DFT results

Formula	Space group	Method	Total magnetic moment per atom [μ_B/atom]
InFe$_2$N	P6$_3$/mmc	HSE06	1.6